Computed values

## β-tin(II) selenide
LDA (VWN) results
remark: doubtful: the gap is so narrow that the bands may be crossed or inverted
calculated E_g: 0.1 eV
measured: SnSe (B29, Pnma): band gap = 0.88 eV